First-principles data

Compound  Space group  Case  Method  Remark  Effective mass of electrons [m_0]
YAlTaNbO8  P2, monoclinic  uniaxial [010] strain of +1%  DFT (PBEsol)  -  5.66
ZrTi2GeO8  P2, monoclinic  uniaxial [010] strain of -1.5%  DFT (PBE)  -  1.11
GaB3N2P2  Cm, monoclinic  -  rev-vdW-DF2  -  0.45
ordered W0.5Mo0.5O3  P21, monoclinic  uniaxial [100] strain of +1.5%  r2SCAN meta-GGA  doubtful: the cells may differ in a second way, such as a distortion that only some of them made, so their differences needn't come from the stated change  0.51
ordered Ge0.5Si2.5N4  I-4, tetragonal  -  DFT (PBE)  -  0.74
P2S5  Fdd2, orthorhombic  -  r2SCAN meta-GGA  -  0.63
YScAlN3  Imm2, orthorhombic  -  DFT (PBE)  doubtful  0.30
LiLu4AlS8  F-43m, cubic  -  DFT (PBEsol)  -  0.39